Simulation summary

* Bi2S2Te (space group C2/m, monoclinic), -1.5% axial strain in the [100] direction: GLLB-SC calculated E_gap 2.19 eV
* CuPt-ordered Ga2AsSb (space group R3m, rhombohedral), +3% biaxial strain parallel to (0001), zero out-of-plane strain: PBEsol calculated E_gap 0.00 eV; vs experiment: unstrained GaAs0.5Sb0.5 (alloy, F-43m): band gap = 0.81 eV
* InAl3AsSb3 (space group Cm), at 2 GPa: QSGW calculated E_gap 1.38 eV
* YHBrI (space group P63mc, hexagonal), -1% axial strain in the [0001] direction: rVV10 calculated E_gap 3.00 eV
* Ti2TaAlC2 (space group P3m1, trigonal): HSE06 calculated E_gap 0.00 eV
* Ca2Nb2O7 (space group C2/m, monoclinic): CAM-B3LYP calculated E_gap 8.92 eV; vs experiment: Ca2Nb2O7 (phase not stated): band gap = 4.3 eV (powder)
* GaSb, shear strain of +2.25% between the [110] and [001] directions: PBE0 calculated E_gap 1.27 eV; vs experiment: unstrained GaSb (F-43m): band gap = 0.68 eV (300 K)
* beta-Si3N4 (space group P63/m, hexagonal), +1% axial strain in the [0001] direction: DD-r²SCANH calculated E_gap 6.73 eV; vs experiment: unstrained Si3N4 (amorphous): band gap = 5.0 eV (stoichiometric)